DFT results

We ran PBEsol + harmonic transition-state theory on rescaled r2SCAN geometries and vibrations on interstitial Cl diffusion in W (Im-3m) (p(Cl2) = 1 bar, dilute-solution approximation, compound formation neglected) (remark: not checked against measurements) and found that its base-10 logarithm of the permeability in atoms per meter per second at 100 °C is -90.7, its base-10 logarithm of the permeability in atoms per meter per second at 400 °C is -42.6 and its base-10 logarithm of the permeability in atoms per meter per second at 800 °C is -20.3.